First-principles data

Within transition-state theory on optB88-vdW//r²SCAN+rVV10, the reaction Hf(NO3)4 → HfN4O12* (with its ring open) at a full inhibitor layer of acetic acid (bound by AcOH → C2H3O2* + ½ H2; 7.4 per nm²), less one molecule per cell, on pristine W(110) (1.48 nm² periodic slab, gas held at 10 Pa) (remark: not checked against measurements; a higher saddle may lie on the way; an unconfirmed saddle; the inhibitors move aside, over an unknown barrier; with estimated vibrations) is found to have a log10 of the reverse rate constant in s⁻¹ at 250 °C of 0.7 and a log10 of the reaction probability per surface collision at 250 °C of 0.0.